r2SCAN meta-GGA run on cassiterite (O2Sn), Co dopant on a Sn site, charge state q = 0, spin S = 1/2 finished: displacement of Co from the lattice site = 0.00 Å